Computed values

Within PBEsol ΔSCF on r2SCAN+rVV10 geometries, a C atom (in C8H10O2Ru; bonded to 3 C and Ru; one of 2 alike) of the adsorbed product of the step Ru(dmbd)(CO)3 → Ru(dmbd)(CO)2* + CO (dmbd = 2,3-dimethylbutadiene) on hydroxylated m-HfO2(-111) with terminal and bridging OH coverages of 2.3 and 2.3 nm⁻² (coverage 0.76 per nm²) (remark: not checked against measurements; the product may have lower forms) is found to have a core-level C 1s binding-energy shift (relative to C bonded to 3 C and Ru in gaseous Ru(dmbd)(CO)3) of -1.13 eV.
Within HISS, V_O with added H near the a-La2O3/a-HfO2 interface (0.5 Å into the amorphous HfO2 from interface 1) (remark: one site in one model; not checked against measurements) is found to have a binding energy Eb referenced to an isolated H atom, positive for a bound state, with the defect charge unchanged at +1 of 3.70 eV, a binding energy Eb referenced to an isolated H atom, positive for a bound state, with the defect charge unchanged at 0 of 2.95 eV, a binding energy Eb referenced to an isolated H atom, positive for a bound state, with the defect charge unchanged at -1 of 3.08 eV and an Eb(H) at EF = EC of a-La2O3 (vs. free H atom, Eb > 0 means bound) of 2.74 eV.
Within DFT (r2SCAN), an O atom (bonded to 2 In, 1 Ga and 1 Zn; 3.90 Å from the defect) at interstitial H (charge -1; as a hydroxyl; nearest metals Zn at 2.5 Å, Zn at 2.5 Å, Ga at 2.6 Å, Ga at 2.6 Å and Ga at 2.9 Å) in amorphous In-Ga-Zn oxide (In:Ga:Zn = 1:2:1) (remark: not checked against measurements; a learned potential made the glass; metals trap two of the electrons, and in HSE06 such forms are almost never as stable as charge +1; includes a lasting rearrangement of the glass; without the cell's charged background, about 0.2 eV higher per unit of positive charge; with the core hole its sign may differ) is found to have an initial-state oxygen 1s core-electron binding energy minus its mean value in the film without defects of -0.25 eV and an initial-state O 1s core-level binding energy shift relative to the same atom in the defect-free structure of -0.11 eV.
initially bare rutile GeO2(110), after adsorbing 5.6 HF per nm² (1.07 nm² cell) was studied in r2SCAN+rVV10 (remark: sensitive to the slab's thickness), where its mean Bader charge before modification of surface Ge bonded to 1 F of the added atoms equals 2.53 e, its post-modification mean Bader charge of surface Ge bound to 1 added F equals 2.63 e, its initial mean bond distance to back-bonded O neighbours, intact bonds, for surface Ge that takes up 1 added F equals 1.852 Å and its average backbond length to O after the modification for surface Ge bound to 1 of the added F (intact backbonds only) equals 1.899 Å.
The etch step (*N)2(*NH)SiCl + H2O(g) → (*N)2SiCl(OH)···*NH2 (H2O adding across the Si-N back bond (to *NH)) on β-Si3N4(0001) (Cl: 6.0 nm⁻², NH: 6.0 nm⁻²) (1.50 nm² cell) was studied in HSE06-D3(BJ)//r2SCAN+rVV10 (remark: not checked against measurements; other bonds change too; the product isn't quite the equation's), where its ΔE (separated reactants → product) equals 0.08 eV.
Within r2SCAN+rVV10, initially bare Ir(111), after adsorbing 3.9 O per nm² (0.76 nm² cell) is found to have a mean Bader charge on adsorbed O coordinated to 3 Ir at the fcc site of -0.80 e and an average d(O–Ir) (added O at fcc site, bound to 3 Ir) of 2.047 Å.
The recoil ejection of MoO from the surface of monolayer of MoS2, then modified (S replaced by O: 8.6 per nm²) (kick along the outward normal to the group MoO as a whole with ligands that it shared with its neighbours, which has 3 Mo-S, 2 Mo-O and 2 O-Mo bonds to the surface and whose Mo lies 1.63 Å below the highest atom, 1.40 nm² cell at 0 K, one trajectory after a recoil of 18.8 eV) was studied in r2SCAN molecular dynamics, where its attractive force drawing MoO back to the surface after 86.98 fs equals 3.33 eV/Å, its attractive force drawing MoO back to the surface after 107.1 fs equals 1.14 eV/Å, its attractive force drawing MoO back to the surface after 129.14 fs equals 0.47 eV/Å, its attractive force drawing MoO back to the surface after 153.56 fs equals 0.57 eV/Å, its attractive force drawing MoO back to the surface after 179.08 fs equals 0.26 eV/Å and its attractive force drawing MoO back to the surface after 206.17 fs equals 0.29 eV/Å.
Within HSE06 on r2SCAN geometries, a Zn atom (bonded to 4 O; 3.97 Å from the defect) (the lower in coupling of 2 such) at an O vacancy (charge 0; the missing O was bonded to 1 Ga and 3 Zn; nearest metals Zn at 1.4 Å, Zn at 1.8 Å, Zn at 1.9 Å, Ga at 3.0 Å and Zn at 3.4 Å) in amorphous Ga-Zn oxide (Ga:Zn = 1:5) (remark: such values missed their lab check; a learned potential made the glass; includes a lasting rearrangement of the glass) is found to have a C_Q(⁶⁷Zn) of -20.4 MHz.
Within RPBE//rev-vdW-DF2, CuCl on Al/Cu-terminated θ-CuAl2(101) (remark: the same calculation in rev-vdW-DF2 missed its lab check on binding energies) is found to have a harmonic Gibbs free energy of adsorption at 10 Pa and 200 °C of -1.60 eV, a harmonic Gibbs free energy of adsorption at 10 Pa and 300 °C of -1.37 eV and a harmonic Gibbs free energy of adsorption at 10 Pa and 400 °C of -1.13 eV.
the product complex of the gas-phase ligand exchange Hf(CH3O)4 + SiH2Cl2 → Hf(CH3O)3Cl + SiH2ClOCH3 (singlet) was studied in PBE0-D3(BJ)//ωB97X-D3(BJ) (remark: not checked against measurements), where its H − H(separated reactants) at 298 K equals -123.2 kJ mol⁻¹.
The Pt(i) defect in 4H-SiC [P63mc] (4H polytype, charge 0, atom: C with 4 Si at 1.78 to 2.12 Å and 1 Pt at 2.02 Å, 2.0 Å from the defect) was studied in DFT (r2SCAN), where its net Bader charge on C in the ground state equals -2.31 e and its Δq_Bader(C) relative to the pristine bulk equals 0.42 e.
Within optB88-vdW//rev-vdW-DF2, the reaction CH3OH* → CH3O* + H* on Mo(321) precovered with 1.8 acac per nm² (1.67 nm² cell, acac: acetylacetonate) (remark: the same calculation in rev-vdW-DF2 missed its lab check on clean surfaces' barriers; the layer has a lower arrangement that the search missed) is found to have an activation energy from the adsorbed reactant of 0.53 eV and a reverse barrier referenced to the products adsorbed separately of 2.27 eV.
the aqueous Zr(OH)3-OZr(OH)3 + F⁻ reaction (Zr–O cleavage, ZrO2 cluster model) (2 further explicit waters, etchant at 1 mol/L, a path on which the metal first binds the new group) was studied in ωB97M-V/C-PCM//B3LYP-D4 (remark: this method missed its lab check; includes the metal's uptake of water; the metal may hold too few waters; forms with a further bridge, which can be much lower, were left out), where its relative free energy of the product complex (PC) at 25 °C, with the sum of the isolated reactants set to zero equals -85.0 kJ mol⁻¹.
Within r2SCAN with a full core hole, the mean spectrum of 8 random O atoms in a-InGaZnO4 at a low density of 5.24 g/cm³ (defect-free, quenched sample 5, 1 eV broadening, energy scale calibrated to ZnO's measured peak) (remark: such values missed their lab check; a learned potential made the glass) is found to have a rising-edge energy at 0.25 Mb in the O K-edge absorption spectrum of 531.92 eV, an intensity-weighted mean energy of the O K-edge absorption (528–548 eV) of 538.57 eV and an oxygen K-shell absorption peak energy Ep (only peak) of 534.1 eV.
An F atom (in a molecule with no bond to the surface; bonded to I; F-I 1.83 Å) of intact adsorbed IF5 on (101) surface of α-cristobalite SiO2 with a single-silanol density of 4.9 nm⁻² (coverage 0.61 per nm²) was studied in PBEsol ΔSCF on r2SCAN+rVV10 geometries (remark: its lab check passed, but had no case like this; less sure, as electrons probably drifted into a level that the hole pulls down), where its F 1s binding energy (referenced to the vacuum level of the adsorbate-free surface, calibrated to one measured line) equals 692.53 eV.
the 2D heterojunction of monolayer ZrS2 and polar α-In2Se3-structured monolayer Ga2Se3 (1×1 on 1×1 cells, the polar layer strained to fit, the polar layer's dipole towards ZrS2, which lies on its fourfold side) was studied in r2SCAN+rVV10 (remark: not checked against measurements; rough, as the gap is nearly or fully closed), where its step in the planar-averaged electrostatic potential, upper vacuum minus lower equals 0.832 V.
Within LAK on r2SCAN geometries, an O atom (bonded to 2 Ga and 1 Zn; 3.17 Å from the defect) at an O vacancy (charge +2; the missing O was bonded to 3 Ga; nearest metals Ga at 1.7 Å, Ga at 1.9 Å, Ga at 2.5 Å, Ga at 3.3 Å and Zn at 3.3 Å) in a-GaZnO (Ga:Zn = 2:1) (remark: such values missed their lab check; a learned potential made the glass; includes a lasting rearrangement of the glass) is found to have a ¹⁷O quadrupolar coupling constant C_Q of 5.59 MHz.
Within HSE06 (partly with r2SCAN force constants) + T-matrix and Boltzmann transport, the Ta(In) defect in wurtzite InN (charge +2, no free-carrier scattering, 1e20 defects/cm³) (remark: the same calculation in r2SCAN missed its lab check on dopants that give free carriers; the defect's scattering is probably a little low; from a small supercell, whose images affect the defect strongly) is found to have a κL (⊥ c, 300 K) of 75.2 W/(m K) and a c-axis lattice thermal conductivity κL at room temperature of 77.7 W/(m K).
The F-N pair (F off-centre on a vacant Ru site and interstitial N) in Ru [P63/mmc] (96-site supercell, 2.47 Å apart, sharing no host neighbours, F beside 3 Ru, N beside 5 Ru) was studied in DFT (r2SCAN), where its V_rel(pair) − ΣV_rel(isolated defects) equals -2.3 Å³, its maximum host-atom displacement equals 0.10 Å, its Bader charge on F equals -0.69 e, its minimum F-Ru distance equals 2.15 Å, its F off-site displacement equals 0.66 Å and its Bader charge on N equals -0.99 e.
Ar at the coincidence-site-lattice (CSL) interface of Cu(111) and trigonal Ta2N(0001) with Ta termination (one solute atom per 0.72 nm², matched at 13:9 surface cells, rotated by 13.9°, Ta2N strained by -1.2% and -1.2%) was studied in DFT (r2SCAN) (remark: not checked against measurements; an idealized interface, with no sites tried inside the Ta2N; the conductor would break within itself first), where its E_seg^FS, solute from a bulk substitutional site in Cu to the Cu fracture surface (negative = binding) equals -6.03 eV.
Within r2SCAN+rVV10, the reaction Et* → CH2=CH2* + H* (ligand's decomposition on a metal; following C2H6 → Et* + H) on clean Ta(110) (1.23 nm² cell) is found to have a R(C-H) in the transition-state geometry, bond broken of 1.54 Å and a lower limit of the transition-state imaginary frequency of 1078 1/cm.
Within r2SCAN ΔSCF on r2SCAN+rVV10 geometries, an Al atom (in C2H6Al; bonded to 2 C, and to 3 Cu of the surface) of the adsorbed product of the step AlHMe2 → AlMe2* + H* on clean Cu(111) (coverage 1.14 per nm²) (remark: not checked against measurements; the product may have lower forms) is found to have a core-level Al 2p3/2 binding-energy shift (relative to Al bonded to H and 2 C in gaseous AlHMe2, after adding the adsorbate-free surface's work function) of -2.49 eV, an initial-state part of the Al 2p3/2 shift (relative to Al bonded to H and 2 C in gaseous AlHMe2, after adding the adsorbate-free surface's work function) of 0.78 eV and a final-state (screening) part of the Al 2p3/2 shift (relative to Al bonded to H and 2 C in gaseous AlHMe2, after adding the adsorbate-free surface's work function) of -3.27 eV.
Within ωB97M-V/SMD//B3LYP-D4, the aqueous oxidation of the Si-Si bond of Si(OH)3-SiH2PH2 (a cluster model of phosphorus-doped silicon) by peracetic acid (3 further explicit waters, etchant at 1 mol/L, multistep oxidation) (remark: this method missed its lab check) is found to have an electronic energy of the product complex relative to the isolated reactants of -608.4 kJ mol⁻¹.
The Mo(Al) defect in alpha-Al2O3 [R-3c] (net spin 0 μB at charge +3 and 1 μB at charge +2) was studied in DD-r2SCAN (remark: such values missed their lab check), where its vertical optical emission energy, conduction band to defect, charge +3 before capture equals 6.69 eV, its vertical excitation energy from the defect level to the CBM, initial charge state +2 equals 9.30 eV, its vertical emission energy for radiative capture of a hole by the defect in charge state +2 equals 0.85 eV and its vertical valence-band-to-defect transition energy, initial charge +3 equals 3.46 eV.